Calculated properties

| Compound | Symmetry | System | Functional | Remark | Result |
|---|---|---|---|---|---|
| Ge(111):H, one H on each top Ge atom, after substituting Br for 7.2 H per nm² | - | reaction H(surface) + 1/2 Br2(g) → Br(surface) + 1/2 H2(g), 1.25 nm² supercell | r2SCAN+rVV10 | this method missed its lab check on metals | integral reaction energy at this coverage, averaged from zero coverage -1.33 eV |
| clean m-HfO2(-111) | - | surface O atom (bonded to 2 Hf, and to Ti of the adsorbate; 0.1 Å above the adsorbate-free surface's top heavy atom) beside the adsorbed product of the step Ti(OiPr)4 → Ti(OiPr)3* + OiPr*, adsorbed at a surface density of 0.76 × 10¹⁴ per cm² | r2SCAN ΔSCF on r2SCAN+rVV10 geometries | its lab check passed, but had no case like this; the product may have lower forms | O 1s core ionization energy (relative to the vacuum level of the surface with no adsorbate, calibrated using one experimental peak) 535.24 eV; XPS chemical shift of O 1s from the substrate component -0.24 eV; O 1s XPS shift due to initial-state effects, measured from the substrate's own peak -0.12 eV; screening component of the substrate-referenced oxygen 1s binding-energy shift -0.12 eV |
| antiferrodistortive TiSrO3 | - | substitutional Ag on the Ti site, total spin moment of 1 μB in the 0 charge state and 2 μB in the -1 charge state | r2SCAN + one-dimensional multiphonon theory with HSE06 coupling | one charge is never the lowest (negative U); depends on the cell's size; may include a distortion of the host itself; other routes probably dominate; such values missed their lab check badly, and real capture can be far faster | direct non-radiative multiphonon capture cross-section for holes at 300 K, defect initially in charge state -1 1.1e-15 cm² |
| a-In–Ga–Zn–O with cation ratio In:Ga:Zn = 1:2:1 | - | H atom (neighbours Ga at 1.57 Å (which has 3 O); nearest O at 2.72 and 2.76 Å) at an O vacancy holding one H (charge +1; as H on metal; the missing O was bonded to 2 Ga and 1 Zn; nearest metals Ga at 1.6 Å, Zn at 2.6 Å, Ga at 2.7 Å, Ga at 2.9 Å and Ga at 3.1 Å) | LAK on r2SCAN geometries | such values missed their lab check, which had only other elements; a learned potential made the glass | ²H quadrupole coupling C_Q (eQV_zz/h) 0.072 MHz; electric-field-gradient (EFG) asymmetry η 0.08 |
| Al3Ti | I4/mmm | substitutional Be on the Ti site, Δμi ≤ 0 and vacancy E_f ≥ 0 as the only bounds on the rich limits, no limits from other compounds | PBEsol on r2SCAN geometries | not checked against measurements | defect formation energy of dissolved Be, Ti-rich chemical potentials, bulk Be reference 2.97 eV; defect formation energy of dissolved Be, Al-rich chemical potentials, bulk Be reference 1.35 eV |
| amorphous SiO2 bearing F, in a rearranged configuration | - | one impact of a neutral 25 eV Xe atom, 0° incidence (along the normal), aimed 0.1 Å from the top Si atom, passing an F 0.8 Å above the top at 0.89 Å and an Si 0.4 Å below the top at 0.10 Å, slab temperature 0 K | r2SCAN molecular dynamics | not checked against measurements; one trajectory, not a mean; a learned potential made the glass | broken-bond count in the slab among the atoms that remain, after relaxation 1; bond formation count in the slab between the remaining atoms, after relaxing 2 |
| P21/c monoclinic phase of Hf0.5Zr0.5O2 with Eu dopants at 12.5% of cation sites and charge-neutralizing O vacancies at 3.12% of sites | - | fully relaxed, single Hf14Zr14Eu4O62 SQS | r2SCAN | not checked against measurements | shortest lattice parameter of the pseudocubic cell 5.188 Å; intermediate edge length of the pseudocubic cell 5.239 Å; maximum pseudocubic lattice parameter 5.345 Å |
| InAs (F-43m) with Ti replacing 3.12% of the In atoms (5.6×10²⁰ cm⁻³) | - | periodic neutral doping, host r2SCAN-rVV10 lattice, site symmetry -42m, without spin-orbit coupling | TASK on r2SCAN geometries | not checked against measurements; another form is close in energy, and other methods may prefer it | total spin moment per impurity 1 Bohr magnetons; spin magnetic moment at the Ti site 1.00 Bohr magnetons; spin moment on the atoms adjacent to Ti -0.15 Bohr magnetons |
| Cl at the Σ9 (114)[1-10] symmetric tilt grain boundary in fcc Ir | - | substituted for Ir, areal solute concentration 3.19 atoms/nm² | PBEsol + Landauer transport | the same calculation in r2SCAN missed its lab check on pure metals' clean boundaries; a lower structure may exist; may not be converged | ΔγGB (specific resistance change from the clean GB) 0.175 fΩ m²; area-specific resistance 0.718 fΩ m²; mean electron reflectance 59.7 %; Landauer–Büttiker conductance per unit area 0.8319 ×10¹⁵ S/m² |
| orthorhombic Hf0.5Zr0.5O2(100) on amorphous SiO2 | - | O atom (bonded to 2 Hf at 2.06 to 2.36 Å and 2 Zr at 2.14 to 2.28 Å; 2.4 Å from the defect's centre; 5.4 Å into the orthorhombic Hf0.5Zr0.5O2 from the interface) at an O vacancy (charge +1; spin moment 1 μB; 4.5 Å into the orthorhombic Hf0.5Zr0.5O2 from the interface) in a stack | r2SCAN ΔSCF on HSE06 geometries | atoms' shifts narrowly missed their lab check; one small model of the interface; the alloy is an ordered stand-in; the mean of any spin-split line | O 1s CLS vs. the same atom with the defect absent 0.23 eV |
| AlN | P63mc | cleavage through a sheet of C on Al sites in the (10-10) plane, wurtzite structure, 1.62 C per nm² or 1 per 4 primitive cells of the plane, neutral cell, cut between atomic planes 1.79 Å apart, with Al and N outermost on both sides | r2SCAN+rVV10 on r2SCAN geometries | not checked against measurements | W_sep(with C) − W_sep(pure) per C atom for rigid cleavage -1.54 eV; rigid-block cohesive strength estimated at the separation of maximum traction in r2SCAN 47.3 GPa; relative change in cohesive strength vs. the pure crystal (estimated at the r2SCAN peak-stress separation) 4.3 % |
| CH2CHCHC adsorbed on Si/Ti-terminated C54-TiSi2(131) (axes a < b < c) | - | - | rev-vdW-DF2 | - | closest C(ads)–Si(surf) contact 1.89 Å; closest C(ads)–Ti(surf) contact 2.22 Å; maximum C–C bond distance in the adsorbate 1.44 Å; longest intra-adsorbate C-H bond length 1.10 Å |
| shorted metal-ferroelectric-metal structure of Pca2_1 Hf0.5Zr0.5O2(001) with W(110) as top and bottom electrodes | - | 8 cation planes thick, ordered alloy, bcc W strained to fit the film, single domain, polarization counted from cubic fluorite, with Ge in place of all the outermost cations at its top interface, polarized toward the top interface | r2SCAN+rVV10 | the same calculation in HSE06 missed its lab check; an interface reacted | electron Schottky barrier height with polarization pointing away from the interface 1.47 eV; φBn at the interface where P points from the film into the electrode 1.35 eV; hole barrier height for polarization directed away from the interface 3.13 eV; Schottky barrier for holes ΦBp (P toward the contact) 3.25 eV |
| bare GaN(10-10) | - | ordered monolayer of the carboxylic acid C19H38O2 (R-COOH → RCOO* + H*, R = octadecyl, H* on a surface anion), 2.43 molecules per nm², 2 per cell | r2SCAN+rVV10 on rev-vdW-DF2 geometries | this kind of calculation missed its lab check; such changes were mostly too negative | WF shift vs. uncoated substrate (flat-band vacuum-level step) -1.07 eV |
| β-Si3N4 | P63/m | P on Si's site next to a vacancy of N, on the N site with 3 Si neighbours at a mean 1.74 Å, net spin 0 μB at charge 0 and 1 μB at charge -1 | HSE06 | one charge is never the lowest (negative U); from an extrapolated curve; such barriers missed their lab check, and real ones can be far lower | classical thermal barrier for electron capture from the 1D configuration-coordinate model, starting charge state 0 0.07 eV; classical barrier for hole capture at charge state -1 (configuration-coordinate diagram) 2.15 eV |
| α-quartz GeO2 | P3121 | Mg on Ge's site, net spin 0 μB at charge 0 and 1 μB at charge -1, in a metastable form at charge 0 | HSE06 | it has rearranged away from the named sites; a lower electronic state was found; one vibration describes it poorly; such barriers missed their lab check, and real ones can be far lower | classical barrier for hole capture at charge state -1 (configuration-coordinate diagram) 0.00 eV |